First-principles data

α-cristobalite SiO2(101) surface with a single-silanol density of 4.9 nm⁻², reaction O-Co(C5H5)* + N2H4 → O-Co(NHNH2)* + CpH (co-reactant's ligand exchange; following O-H* + CoCp2 → O-Co(C5H5)* + CpH; the grafted Co is bonded to one O and one OH of the surface), 1.63 nm² slab cell by RPBE//r2SCAN+rVV10 (remark: r2SCAN+rVV10 missed its lab check on barriers; a lower path may exist; a spin crossing wasn't calculated; its electronic state is in doubt; other bonds change too; the reference surface isn't in its lowest form) → overall barrier (largest rise from any state to a later one, desorption included) 1.49 eV
inward diffusion of N at the Ru(10-11) surface, 1.5 N atoms/nm², from its most stable site up to 2.15 Å deep to that 2.15 to 4.3 Å deep by rev-vdW-DF2 (remark: this method missed its lab check) → overall barrier (without zero-point energy) 1.83 eV, zero-point correction to the barrier -0.02 eV, rate prefactor (300 °C) 8e+12 s⁻¹